Computed values

rhombohedral Cd₄HgSTe₄ (R3m, #160) by hybrid DFT (HSE06) -> calculated band gap 0.72 eV
RbSb (P212121), (001) surface, 6.4 Å film by hybrid DFT (HSE06) -> ionization potential 2.50 eV
orthorhombic Co₅NiGa₆ (Cmmm, #65), (0 1 0) surface, 12.0 Å film by hybrid DFT (HSE06) -> density of states within about 0.2 eV of the Fermi level 0.166 states/eV per atom, spin polarisation near the Fermi level 47.70 %, largest spin moment on one atom 1.762 μB
tetragonal Sc₄RuPd₃ (P4/mmm, #123) by hybrid DFT (HSE06) (remark: doubtful: it includes the strain energy of another functional's geometry) -> formation energy -1.02 eV per atom